r2SCAN predicts that Nb₄Cu [Fmmm, orthorhombic] has a density of states within about 0.2 eV of the Fermi level of 0.871 states/eV per atom.
PBE0 predicts that TiPd₂O₆ [P3̄1m, trigonal] (using the ZrPd₂O₆ cell parameters) has a calculated band gap of 2.76 eV.